DFT results

Compound; Space group; Functional; Mean Bader charge (Ba) [e]; Mean Bader charge (Mg) [e]; Mean Bader charge (Au) [e]
BaMg4Au; Pmma, No. 51; r2SCAN meta-GGA; 1.05; 0.73; -3.96